Computed values

crystal & symmetry & method & result \\
\hline
Ta14NbAl & Cmmm & DFT-r2SCAN & plasma frequency 4.59 eV; rms Fermi velocity 3.64 ×10⁵ m/s; resistivity times mean free path 9.20 ×10⁻¹⁶ Ω m²; lowest plasma frequency 3.62 eV; highest plasma frequency 5.81 eV; resistivity times mean free path along best axis 5.76 ×10⁻¹⁶ Ω m² \\
triclinic MgSc2VO6 & P1 & r²SCAN+U & effective density of valence states at 300 K 5.9e+20 per cm³; distance to the next valence band of its spin 1.53 eV; distance to the valence top of the other spin 1.59 eV \\